Crystal	Space group	System	Functional	Remark	Result
the reaction C2H5* → CH3CH* + H* on Hf/N-terminated HfN(100)	-	-	harmonic transition-state theory on optB88-vdW//rev-vdW-DF2	the same calculation in rev-vdW-DF2 missed its lab check on barriers	log10 of the forward rate constant in s⁻¹ (200 °C) -0.7; log10 of the forward rate constant in s⁻¹ (300 °C) 1.7; log10 of the forward rate constant in s⁻¹ (400 °C) 3.4; log10 of the backward rate constant in s⁻¹ (300 °C, per site at unit coverages) 7.0
NbAl3	I4/mmm	D022 structure, in biaxial tension in (001), equal strains in the plane, free along its normal	r2SCAN	-	lowest phonon frequency (over a small supercell's wavevectors without the translations, negative if imaginary, at 12% biaxial strain) 1.48 THz